Simulation summary

V_N near the interface of SiO2 and Si3N4, with SiO2 on top, 3.6 Å into the amorphous Si3N4 from interface 2, at a site bonded to 3 Si by TASK (remark: one site in one model; shallow levels aren't counted) → stable charge with the Fermi level at the VBM of amorphous Si3N4 1 e, stable charge with the Fermi level at the CBM of amorphous Si3N4 -2 e